Simulation summary

Formula	Space group	Functional	Result
BaGe3	P63/mmc	r2SCAN	mean Bader basin volume (Ba) 27.9 Å³; mean Bader basin volume (Ge) 25.5 Å³
CuMg2InS4	I-42m, No. 121	r2SCAN	mean Bader basin volume (Cu) 14.7 Å³; mean Bader basin volume (Mg) 6.3 Å³; mean Bader basin volume (In) 18.9 Å³; mean Bader basin volume (S) 32.3 Å³
Co2NiCu	R-3m, No. 166	r2SCAN	mean Bader basin volume (Co) 10.9 Å³; mean Bader basin volume (Ni) 10.8 Å³; mean Bader basin volume (Cu) 11.1 Å³
ZrTiPt	Imma	r2SCAN	mean Bader basin volume (Zr) 15.9 Å³; mean Bader basin volume (Ti) 12.6 Å³; mean Bader basin volume (Pt) 25.0 Å³